We ran PBEsol, fully quasi-harmonic on tetragonal PaRe2 (#141) and found that its fully quasi-harmonic average linear thermal expansivity at 300 K using the PBEsol functional is 4.8 ppm/°C.
We ran DFT (r2SCAN) on chalcopyrite beryllium silicon nitride and found that its magnetization M is 0.00 Bohr magnetons per atom.
We ran the Bethe-Salpeter equation (on r²SCAN's bands, from G0W0's gap) on K2Ga2O(BO3)2 (P321) (gap: G0W0) and found that its computed excitation energy of the lowest bright exciton (using the G0W0 quasiparticle gap) is 6.25 eV.
When orthorhombic SrPoO3 (#62) is calculated with DFT (r2SCAN), the cell volume per atom is 15.8 Å³ per atom.
We ran r²SCAN+rVV10 on tetragonal KNa2Ni2N2 (#127) and found that its lowest of the three principal plasma energies is 0.80 eV, its integrated solar absorptance A_sol of an optically flat surface is 59 %, its quasi-static Q_LSPR (−ε_1/ε_2) at 633 nm is 0.96, its optical reflectance for 633 nm light is 40 %, its visible light transmittance of a film 10 nm thick is 90 % and its 633 nm reflectivity contrast between light polarizations is 81 points.
When tetragonal MgPd2Be (#123) is calculated with DFT (PBEsol), the resistivity ρ at 300 K is 4.8 μΩ·cm.
When YAgSb2 (P4/nmm) is calculated with anisotropic Eliashberg theory in PBEsol, the T_c (aniso. Eliashberg) is 0.1 K.
We ran anisotropic Eliashberg theory in r²SCAN on hexagonal LaMg2 (#194) and found that its T_c (anisotropic Eliashberg, r2SCAN) is 3.6 K. In the lab, LaMg2 (C15, Fd-3m) shows a superconducting temperature of 1.05 K.